Q: What does SevenNet-0 (machine-learned potential) give for NiGe2 (space group Cmce) (-2% biaxial strain in the (001) plane)?
A: The strain energy is 5.159 meV atom⁻¹ and the average in-plane stress (tensile positive) is -2.761 GPa.